DFT results

| Compound | Symmetry | Functional | Remark | Result |
|---|---|---|---|---|
| BaPd2Ga | R-3m | r2SCAN | metallic, and in good metals electrons carry most of the heat | electronic thermal conductivity by Wiedemann Franz at 300 K 28 W/(m K); bulk over shear modulus 3.04; longitudinal sound speed 3.40 km/s; transverse sound speed 1.63 km/s; mean sound speed 1.83 km/s; Debye temperature 190 K; minimum lattice thermal conductivity 0.45 W/(m K) |
| Ca2AuAl7 | P4mm | r2SCAN | metallic, and in good metals electrons carry most of the heat | electronic thermal conductivity by Wiedemann Franz at 300 K 49 W/(m K); bulk over shear modulus 1.59; longitudinal sound speed 5.87 km/s; transverse sound speed 3.43 km/s; mean sound speed 3.81 km/s; Debye temperature 414 K; minimum lattice thermal conductivity 0.95 W/(m K) |
| Y4ZnS3 | I4/mmm | r2SCAN | metallic, and in good metals electrons carry most of the heat | electronic thermal conductivity by Wiedemann Franz at 300 K 20 W/(m K); bulk over shear modulus 1.59; longitudinal sound speed 5.63 km/s; transverse sound speed 3.29 km/s; mean sound speed 3.65 km/s; Debye temperature 387 K; minimum lattice thermal conductivity 0.86 W/(m K) |
| V₄AuAlC₂ | P-6m2 | r2SCAN | metallic, and in good metals electrons carry most of the heat | electronic thermal conductivity by Wiedemann Franz at 300 K 28 W/(m K); bulk over shear modulus 1.68; longitudinal sound speed 6.75 km/s; transverse sound speed 3.89 km/s; mean sound speed 4.32 km/s; Debye temperature 560 K; minimum lattice thermal conductivity 1.5 W/(m K) |
| Mg₃Pd | P6₃cm | r2SCAN | metallic, and in good metals electrons carry most of the heat | electronic thermal conductivity by Wiedemann Franz at 300 K 55 W/(m K); bulk over shear modulus 3.07; longitudinal sound speed 4.85 km/s; transverse sound speed 2.31 km/s; mean sound speed 2.60 km/s; Debye temperature 289 K; minimum lattice thermal conductivity 0.74 W/(m K) |
| Ca₃IrAl₃Si₂ | P-62m | r2SCAN | metallic, and in good metals electrons carry most of the heat | electronic thermal conductivity by Wiedemann Franz at 300 K 13 W/(m K); bulk over shear modulus 1.62; longitudinal sound speed 5.89 km/s; transverse sound speed 3.43 km/s; mean sound speed 3.80 km/s; Debye temperature 419 K; minimum lattice thermal conductivity 0.97 W/(m K) |
| Zr₃TaGa₂ | Fmm2 | r2SCAN | metallic, and in good metals electrons carry most of the heat | electronic thermal conductivity by Wiedemann Franz at 300 K 18 W/(m K); bulk over shear modulus 1.64; longitudinal sound speed 5.30 km/s; transverse sound speed 3.07 km/s; mean sound speed 3.41 km/s; Debye temperature 379 K; minimum lattice thermal conductivity 0.89 W/(m K) |
| ScHf3Si4 | Pm | r2SCAN | metallic, and in good metals electrons carry most of the heat | electronic thermal conductivity by Wiedemann Franz at 300 K 22 W/(m K); bulk over shear modulus 1.63; longitudinal sound speed 5.60 km/s; transverse sound speed 3.25 km/s; mean sound speed 3.61 km/s; Debye temperature 417 K; minimum lattice thermal conductivity 1.0 W/(m K) |
| Cu₂Si | Cmcm | r2SCAN | metallic, and in good metals electrons carry most of the heat | electronic thermal conductivity by Wiedemann Franz at 300 K 68 W/(m K); bulk over shear modulus 2.22; longitudinal sound speed 5.82 km/s; transverse sound speed 3.08 km/s; mean sound speed 3.45 km/s; Debye temperature 450 K; minimum lattice thermal conductivity 1.3 W/(m K) |
| HfPdAgIn | F-43m | r2SCAN | metallic, and in good metals electrons carry most of the heat | electronic thermal conductivity by Wiedemann Franz at 300 K 26 W/(m K); bulk over shear modulus 4.62; longitudinal sound speed 3.96 km/s; transverse sound speed 1.62 km/s; mean sound speed 1.83 km/s; Debye temperature 208 K; minimum lattice thermal conductivity 0.58 W/(m K) |
| Y₅SnTe₄ | I4/m | r2SCAN+rVV10 | metallic, and in good metals electrons carry most of the heat | electronic thermal conductivity by Wiedemann Franz at 300 K (r2SCAN) 23 W/(m K); bulk over shear modulus 1.90; longitudinal sound speed 4.26 km/s; transverse sound speed 2.37 km/s; mean sound speed 2.64 km/s; Debye temperature 255 K; minimum lattice thermal conductivity 0.53 W/(m K) |